Computed values

Task: estimate the RPBE on r²SCAN geometries result for slip by 1/2[1-10] on (111) in NiSi2 (No. 225) (glide-plane interlayer distance 1.58 Å, biaxially stretched by 2% parallel to the slip plane) (remark: not checked against measurements).
Answer: unstable stacking energy, atoms relaxed only perpendicular to the fault plane 978 mJ/m²

Task: estimate the RPBE on r²SCAN geometries result for slip by 1/2[1-10] on (111) in Al3Sc (Pm-3m) (between atomic planes 2.34 Å apart, under 2% tensile biaxial strain in the plane) (remark: not checked against measurements).
Answer: unstable stacking energy, atoms relaxed only perpendicular to the fault plane 848 mJ/m² and GSFE at full slip (normal relaxation only) 496 mJ/m²

Task: estimate the LDA on r²SCAN geometries result for slip by 1/2[110] on (001) in GaN (No. 216) (d = 1.12 Å between the atomic planes on either side of the cut) (remark: not checked against measurements).
Answer: unstable SFE with both in-plane and out-of-plane relaxation 4834 mJ/m²

Q: What does LDA on r²SCAN geometries give for slip by 1/2[1-11] on (110) in NiAl (Pm-3m) (under 3% tensile strain along the plane's normal, counting the work against that constant stress) (remark: not checked against measurements)?
A: The unstable stacking energy, atoms relaxed only perpendicular to the fault plane is 776 mJ/m² and the GSFE at full slip (normal relaxation only) is 699 mJ/m².